Computed values

[r2SCAN+D3(BJ)] WVS₂Se₂ [No. 1], As at the S position (As_S) (site 4 of 4), 1/8 substitution: substitution energy E_sub = 2.08 eV
[DFT-r2SCAN] zirconium monotelluride (ZrTe) [No. 187], Sr at the Zr position (SrZr), 1/18 substitution: substitution energy E_sub = 0.44 eV
[r2SCAN+D3(BJ)] GaBNP, In at the Ga position (InGa) in a sheet, 1/8 substitution: substitution energy E_sub = 0.88 eV
[DFT-r2SCAN] Bi₃SbTe₆ [No. 11], Si at the Bi position (SiBi) (site 2 of 3), 1/12 substitution: substitution energy E_sub = 1.44 eV
[DFT-HSE06] Pt₃AuSb₈ [No. 148], Si at the Sb position (SiSb) (next to 1 Au, 2 Pt and 1 Sb), 1/16 substitution (remark: doubtful: it includes the strain energy of another functional's geometry): substitution energy E_sub = 0.27 eV
[OFR2] BaPd₆Sb₄ [No. 187], Sn at the Sb position (SnSb) (9-fold site), 1/12 substitution (remark: doubtful: it includes the strain energy of another functional's geometry): substitution energy E_sub = -0.17 eV
[rev-vdW-DF2] tantalum disilicide (TaSi₂) [No. 153], Ti at the Si position (TiSi), 1/18 substitution (remark: doubtful: it includes the strain energy of another functional's geometry): substitution energy E_sub = 0.74 eV
[DFT-r2SCAN] A15 V₃Au [No. 223], Ge at the vanadium position (Ge_V), 1/24 substitution: substitution energy E_sub = 0.00 eV
[DFT-HSE06] Lu₂S₂Te [No. 71], P at the S position (PS), 1/10 substitution (remark: doubtful: it includes the strain energy of another functional's geometry): substitution energy E_sub = 3.18 eV
[PBEsol+D3(BJ)] Ba₃La₄O₉ [No. 146], Br at the O position (BrO) (site 3 of 3), 1/18 substitution (remark: doubtful: it includes the strain energy of another functional's geometry): substitution energy E_sub = 2.69 eV
[r2SCAN+SOC] Mg2YPd5 [I4/mmm], In substituting for Mg, 1 in 8 (remark: doubtful: it includes the strain energy of another functional's geometry): substitution energy E_sub = 0.05 eV
[DFT-PBEsol] BaNiRuGe₂ [No. 119], Fe at the Ru position (FeRu), 1/5 substitution: substitution energy E_sub = 0.46 eV
[DFT-HSE06] Sc2RuAgC [P4/mmm], Au substituting for Ru, 1 in 6: substitution energy E_sub = 0.69 eV
[MS0] 1T-titanium disulfide, Pd at the Ti position (PdTi), 1/9 substitution (remark: doubtful: it includes the strain energy of another functional's geometry): substitution energy E_sub = 3.81 eV
[SevenNet-0 (machine-learned potential)] MgScAg2F7 [Imm2], Cl substituting for F (site 1 of 6), 1 in 28: substitution energy E_sub = 1.81 eV
[DFT-PBEsol] Ba₂Ir₃AgSn₄ [No. 21], Al at the Sn position (AlSn) (site 1 of 3), 1/12 substitution: substitution energy E_sub = 0.00 eV
[DFT-PBEsol] 6H-silicon carbide, Ge at the C position (GeC) (site 3 of 3), 1/24 substitution: substitution energy E_sub = 4.68 eV
[DFT-PBEsol] CaYAuSeTe₂ [No. 63], Hg at the Au position (HgAu), 1/6 substitution: substitution energy E_sub = 0.92 eV
[r2SCAN+rVV10] ScRh₂NiB [No. 123], Co at the Rh position (CoRh), 1/12 substitution: substitution energy E_sub = 1.13 eV
[DFT-HSE06] Cd₃Hg₃Se₂Te₄ [No. 1], Bi at the Te position (BiTe) (4-fold site), 1/8 substitution (remark: doubtful: it includes the strain energy of another functional's geometry): substitution energy E_sub = 1.54 eV
[DFT-r2SCAN] BaIn₂As₂ [No. 10], Ge at the As position (GeAs) (site 2 of 4), 1/16 substitution: substitution energy E_sub = 1.39 eV
[r2SCAN+SOC] delafossite silver indium oxide, Tl at the In position (TlIn), 1/7 substitution: substitution energy E_sub = 2.89 eV
[DFT-PBEsol] Bi₂Si₃O₉ [No. 176], Li at the Bi position (LiBi), 1/4 substitution: substitution energy E_sub = 2.46 eV
[DFT-r2SCAN] marcasite-type ruthenium dinitride, Li at the Ru position (LiRu), 1/8 substitution: substitution energy E_sub = -0.79 eV